Calculated properties

intermetallic CoPdAg<sub>2</sub>In (space group P3m1, No. 156) | DFT (PBEsol) | density of states within about 0.2 eV of the Fermi level 1.065 states/eV per atom | spin polarisation near the Fermi level -63.55 % | largest spin moment on one atom 1.821 μB